crystal; symmetry; system; functional; remark; result
Nb4As3P; C2; -; r2SCAN meta-GGA; -; "average distance from As to its 6 nearest neighbors 2.613 Å; average distance from P to its 6 nearest neighbors 2.584 Å"
CaO3Zr; R3c, no. 161; -; DFT-LDA; -; average electron effective mass 1.99 m0
Au2TiAl; Fm-3m; on the lattice of Zr2TiAl; PET-OMat-S (machine-learned potential); without LO-TO splitting; highest optical phonon frequency at Γ 114 cm-1
PbCdSn2Se4; C2/m; -; HSE06 hybrid DFT; -; calculated band gap 0.76 eV
Cu2MgS4Si; I-42m, no. 121; (001) plane strained biaxially by +1.5%; DFT-LDA; -; "strain energy Es 2.410 meV/atom; mean in-plane stress (negative in compression) 1.493 GPa"
Al2Au2S3Se; C2, no. 5; -; GGA-PBEsol; -; average electron effective mass 0.27 m0
AlCoMn2; F-43m, no. 216; +3% shear, axes [110] and [001]; GGA-PBEsol; "doubtful; without LO-TO splitting"; highest optical phonon frequency at Γ 395 cm-1
AgMgSn2Sr; I-4m2, no. 119; -; r2SCAN meta-GGA; -; "a 4.643 Å; length of lattice vector c 12.31 Å; crystallographic density Dx 5.723 g/cm3; ⟨dNN⟩ 2.988 Å; smallest first-neighbour distance of strontium 3.575 Å; distance from strontium to the furthest atom in its first coordination sphere 3.854 Å"
B20 NiSi; P213; -2% biaxial strain in the (001) plane; r2SCAN meta-GGA; -; "average DOS within approximately ±0.2 eV of the Fermi level 0.287 states/eV per atom; strain energy Es 4.416 meV/atom; mean in-plane stress (negative in compression) -2.969 GPa"
CHfNbZn; P-3m1, no. 164; -; SevenNet-l3i5 (machine-learned potential); -; "Hill shear modulus 63.14 GPa; polycrystalline Young's modulus (Hill) 166.5 GPa; elastic stiffness coefficient c11 217.5 GPa; elastic stiffness coefficient c12 110.2 GPa; elastic stiffness coefficient c13 125.9 GPa; elastic stiffness coefficient c33 218.5 GPa"
K4HClBr2; P2/m; +2.25% biaxial strain in the (001) plane, other dimensions held; r2SCAN meta-GGA; -; calculated minimum direct energy gap 4.367 eV
Ca2SSb2Sr2; I4/mmm, no. 139; in the unit cell of Sr2Ca2Bi2S; PET-OMat-S (machine-learned potential); -; lowest Γ-point phonon frequency excluding acoustic modes (imaginary reported as negative) 40.33 cm-1
ZnGeN2; I-42d; +1% biaxial strain in the (001) plane; r2SCAN meta-GGA; -; "strain energy Es 1.596 meV/atom; mean in-plane stress (negative in compression) 2.317 GPa"
AsB2N; P-4m2, no. 115; uniaxial strain ∥ [001]: +1.6%; GFN1-xTB (tight binding); -; "strain energy Es 2.611 meV/atom; uniaxial stress σ (positive in tension) 5.506 GPa"
BrIK4O; I4mm, no. 107; -; HISS; -; calculated band gap 2.95 eV
Co2Mo; Immm, no. 71; -; AM05+SOC; -; net magnetization 0.38 μ_B/atom